First-principles data

According to DFT-PBEsol, the band of the Si-O stretch of OH bonded to Si (mixed with the bend of OH bonded to Si; motion of the slab's own bonds; the higher in wavenumber of 2 such; 4 modes per cell) at the reacting site after the step O-H* + Si(nPr)(OMe)3 → O-Si(nPr)(OMe)2* + MeOH on α-cristobalite SiO2(101) surface with 4.9 single silanol groups per nm² (cell area 1.6 nm²) (remark: not checked against measurements; the product may have lower forms) has a surface-normal component of the infrared intensity per cell of 150 km/mol.
At the r²SCAN+rVV10 level, the band of the antisymmetric N-H stretch of NH2 bonded to Si (2 modes per cell) at the reacting site after the step N-H* + HfCl4 → N-HfCl3* + HCl on fully passivated Si(100)-2×1 with one NH2 on each dimer atom along one side of the row and one H on each along the other (cell area 1.2 nm²) (remark: not checked against measurements; the product may have lower forms) shows a surface-normal component of the infrared intensity per cell of 3.2 km/mol.